We ran r2SCAN molecular dynamics on the recoil ejection of SiH from the surface of Si(110), with one H on each top Si atom (kick 50° from the outward normal at a random open azimuth to the group SiH as a whole, which has 3 Si-Si bonds to the surface and whose Si lies 1.22 Å below the highest atom, 1.25 nm² cell at 0 K, one trajectory after a recoil of 12.64 eV) and found that its force pulling the SiH back (at 8.91 fs) is 1.33 eV/Å, its force pulling the SiH back (at 18.6 fs) is 2.03 eV/Å, its force pulling the SiH back (at 28.6 fs) is 1.56 eV/Å, its force pulling the SiH back (at 40.76 fs) is 1.30 eV/Å, its force pulling the SiH back (at 54.9 fs) is 0.99 eV/Å and its force pulling the SiH back (at 70.25 fs) is 1.10 eV/Å.